Compound	Functional	Result
La(0001) (P63/mmc) deposited on BAs(111)B (F-43m), fit 2	r2SCAN+rVV10	shortest distance across 3.08 Å
Fm-3m K2Se(110) on P-43m Cu3NbS4(110)	r2SCAN+rVV10	shortest distance across 2.29 Å
Al(111) (Fm-3m) deposited on SnO2(101) (P42/mnm)	r2SCAN+rVV10	shortest distance across 1.80 Å; interface dipole -1.63 eV
Fe(110) (Im-3m) deposited on SrSnO3(001) (Pnma), fit 2	r2SCAN+rVV10	shortest distance across 1.90 Å; interface dipole 1.15 eV
Au(100) (Fm-3m) deposited on LiF(100) (Fm-3m)	r2SCAN+rVV10	shortest distance across 2.86 Å; interface dipole 1.08 eV
I4/mmm In(001) on Pmc21 AlInN2(010) [wurtzite (10-10)]	r2SCAN+rVV10	shortest distance across 2.21 Å; interface dipole -0.150 eV
Ag(110) (Fm-3m) deposited on MoO3(100) (Pnma)	r2SCAN+rVV10	shortest distance across 2.17 Å; interface dipole -2.42 eV
Co2Si(100) (Pnma) deposited on C(110) (Fd-3m), fit 2	r2SCAN+rVV10	shortest distance across 1.89 Å
LiF(100) (Fm-3m) deposited on Cu3NbSe4(100) (P-43m)	r2SCAN+rVV10	shortest distance across 1.93 Å
Pm-3m FeCo(110) on Fm-3m SrF2(110)	r2SCAN+rVV10	shortest distance across 2.30 Å; interface dipole 2.80 eV
P-6m2 TaN(10-10) on P21/c ZrO2(11-1), fit 2	r2SCAN+rVV10	shortest distance across 2.03 Å; interface dipole 0.313 eV
Ir(111) (Fm-3m) deposited on MgCl2(0001) (P-3m1)	r2SCAN+rVV10	shortest distance across 3.39 Å; interface dipole 0.686 eV
IrO2(110) (P42/mnm) deposited on BaTiO3(100) (P4mm)	r2SCAN+rVV10	shortest distance across 1.91 Å; interface dipole 0.597 eV
P63/mmc Ti3AlC2(0001) on P63mc AlN(0001)A	r2SCAN+rVV10	shortest distance across 1.98 Å; interface dipole -0.700 eV
Ta2Ni(101) (I4/mcm) deposited on CaS(100) (Fm-3m)	r2SCAN+rVV10	shortest distance across 2.43 Å; interface dipole 2.06 eV
LaZn5(10-10) (P6/mmm) deposited on MgBr2(0001) (P-3m1), fit 2	r2SCAN+rVV10	shortest distance across 2.95 Å; interface dipole 0.710 eV
SrS(100) (Fm-3m) deposited on Ba2BiSbO6(01-12) (R-3)	r2SCAN+rVV10	shortest distance across 2.46 Å
YCu5(0001) (P6/mmm) deposited on GaSb(111)B (F-43m), fit 2	r2SCAN+rVV10	shortest distance across 2.55 Å; interface dipole -0.940 eV
La2BiO2(101) (I4/mmm) deposited on CdS(110) (F-43m)	r2SCAN+rVV10	shortest distance across 2.30 Å; interface dipole -3.37 eV
P-6m2 WN(10-10) on F-43m BeSe(110)	r2SCAN+rVV10	shortest distance across 3.29 Å; interface dipole 0.178 eV
Pnma Nb2C(201) on R-3m BaGeF6(11-20)	r2SCAN+rVV10	shortest distance across 2.30 Å; interface dipole 0.750 eV
IrO2(100) (P42/mnm) deposited on ZnF2(100) (P42/mnm), fit 4	r2SCAN+rVV10	shortest distance across 1.94 Å; interface dipole -0.237 eV
Fd-3m LiZn(100) on P63mc AlN(10-10)	r2SCAN+rVV10	shortest distance across 1.97 Å; interface dipole -0.561 eV
ZrN(100) (Fm-3m) deposited on NaF(100) (Fm-3m)	r2SCAN+rVV10	shortest distance across 2.37 Å; interface dipole 2.10 eV
TaAs(103) (I41md) deposited on La2SiO5(100) (P21/c)	r2SCAN+rVV10	shortest distance across 2.06 Å; interface dipole 2.64 eV
Pd2Si(10-10) (P-62m) deposited on C(110) (Fd-3m), fit 3	r2SCAN+rVV10	shortest distance across 1.94 Å
P63/mmc Mg(10-11) on Fm-3m MgO(100), fit 2	r2SCAN+rVV10	shortest distance across 2.20 Å; interface dipole 2.04 eV
LaS(100) (Fm-3m) deposited on ZnS(110) (F-43m)	r2SCAN+rVV10	shortest distance across 2.77 Å; interface dipole -2.00 eV
Zr(10-10) (P63/mmc) deposited on ZnO2H2(101) (P212121)	r2SCAN+rVV10	shortest distance across 1.97 Å; interface dipole 0.378 eV
Pt(110) (Fm-3m) deposited on Ga2AsP(100) (P-4m2) [zincblende (110)]	r2SCAN+rVV10	shortest distance across 2.20 Å; interface dipole 0.879 eV
HfO2(110) (Fm-3m) deposited on Si(100) (Fd-3m)	r2SCAN+rVV10	shortest distance across 1.70 Å; interface dipole -2.28 eV
Al(110) (Fm-3m) deposited on AlGaN2(100) (Pmc21) [wurtzite (11-20)], fit 3	r2SCAN+rVV10	shortest distance across 1.86 Å; interface dipole -0.413 eV